Computed values

Task: estimate the r²SCAN+rVV10 result for polar orthorhombic (Pca21) ZrO2 with Mg on 6.25% of the cation sites and compensating vacancies on 3.12% of the O sites ((001) film at +2% biaxial strain, one quasi-random Zr30Mg2O62 cell, uniform polarization reversal with oxygen crossing the cation planes, through Pbcm) (remark: includes an atom's hop to another site).
Answer: mean displacement of the anion sublattice relative to the cation sublattice 0.804 angstrom and Z* of an anion averaged over its travel -2.04 e

Task: estimate the r²SCAN+rVV10 result for Al,Sc-codoped polar orthorhombic (Pca2_1) Hf0.5Zr0.5O2 with Al on 3.12% and Sc on 3.12% of the cation sites and compensating vacancies on 1.56% of the O sites (stress-free, one quasi-random Hf15Zr15AlScO63 cell, uniform polarization reversal with oxygen crossing the cation planes, through Pbcm).
Answer: mean displacement of the anion sublattice relative to the cation sublattice 0.744 angstrom and Z* of an anion averaged over its travel -2.02 e

Q: What does r²SCAN+rVV10 give for oxygen-deficient ferroelectric o-phase ZrO2 (Pca2_1), uncompensated, O-site vacancy fraction 1.56% ((111) film at 0% biaxial strain, Zr32O63 cell, uniform polarization reversal through the tetragonal structure)?
A: The mean displacement of the anion sublattice relative to the cation sublattice is 0.594 angstrom and the Z* of an anion averaged over its travel is -1.97 e.

Task: estimate the r²SCAN+rVV10 result for polar orthorhombic (Pca21) Hf0.5Zr0.5O2 with Er on 6.25% of the cation sites and compensating vacancies on 1.56% of the O sites ((001) film at 0% biaxial strain, one quasi-random Hf15Zr15Er2O63 cell, uniform polarization reversal through the tetragonal structure).
Answer: mean displacement of the anion sublattice relative to the cation sublattice 0.536 angstrom and Z* of an anion averaged over its travel -1.96 e

Task: estimate the r²SCAN+rVV10 result for wz-AlN:Mg,Hf with 16.7% Mg and 16.7% Hf as percentages of all cation sites ((0001) film at -2% biaxial strain, one quasi-random Al32Mg8Hf8N48 cell, uniform polarization reversal through the layered hexagonal structure).
Answer: mean displacement of the anion sublattice relative to the cation sublattice 1.218 angstrom and Z* of an anion averaged over its travel -2.94 e

Q: What does r²SCAN+rVV10 give for the polar Pca2₁ phase of HfO2 with 6.25 cat.% Er and compensating vacancies on 1.56% of O sites ((111) film at +2% biaxial strain, one quasi-random Hf30Er2O63 cell, uniform polarization reversal with the polar and spacer layers swapping roles)?
A: The mean displacement of the anion sublattice relative to the cation sublattice is 0.483 angstrom and the Z* of an anion averaged over its travel is -1.93 e.

Task: estimate the r²SCAN+rVV10 result for the polar Pca2₁ phase of HfO2 with 3.12 cat.% Sr and compensating vacancies on 1.56% of O sites ((001) film at +2% biaxial strain, one quasi-random Hf31SrO63 cell, uniform polarization reversal with the polar and spacer layers swapping roles).
Answer: mean displacement of the anion sublattice relative to the cation sublattice 0.493 angstrom and Z* of an anion averaged over its travel -1.86 e

Q: What does r²SCAN+rVV10 give for wurtzite AlN with Mg on 8.33% of the cation sites and Hf on 8.33% of the cation sites ((0001) film at -1% biaxial strain, one quasi-random Al40Mg4Hf4N48 cell, uniform polarization reversal through the layered hexagonal structure)?
A: The mean displacement of the anion sublattice relative to the cation sublattice is 1.178 angstrom and the Z* of an anion averaged over its travel is -2.96 e.

Q: What does r²SCAN+rVV10 give for cerium-doped ZrO2 in the polar Pca2_1 phase, Ce on 12.5% of cation sites ((111) film at -2% biaxial strain, one quasi-random Zr28Ce4O64 cell, uniform polarization reversal with the polar and spacer layers swapping roles)?
A: The mean displacement of the anion sublattice relative to the cation sublattice is 0.530 angstrom and the Z* of an anion averaged over its travel is -1.97 e.

Q: What does r²SCAN+rVV10 give for the polar Pca2₁ phase of ZrO2 with 3.12 cat.% Be and compensating vacancies on 1.56% of O sites ((001) film at 0% biaxial strain, one quasi-random Zr31BeO63 cell, uniform polarization reversal through the tetragonal structure)?
A: The mean displacement of the anion sublattice relative to the cation sublattice is 0.534 angstrom and the Z* of an anion averaged over its travel is -1.98 e.

Task: estimate the r²SCAN+rVV10 result for the polar Pca2₁ phase of Hf0.5Zr0.5O2 with 3.12 cat.% Zn and compensating vacancies on 1.56% of O sites ((001) film at 0% biaxial strain, one quasi-random Zr16Hf15ZnO63 cell, uniform polarization reversal with oxygen crossing the cation planes, through Pbcm).
Answer: mean displacement of the anion sublattice relative to the cation sublattice 0.705 angstrom and Z* of an anion averaged over its travel -2.01 e

Task: estimate the r²SCAN+rVV10 result for the polar Pca2₁ phase of HfO2 with 6.25 cat.% La and compensating vacancies on 1.56% of O sites ((001) film at 0% biaxial strain, one quasi-random Hf30La2O63 cell, uniform polarization reversal with oxygen crossing the cation planes, through Pbcm).
Answer: mean displacement of the anion sublattice relative to the cation sublattice 0.697 angstrom and Z* of an anion averaged over its travel -2.05 e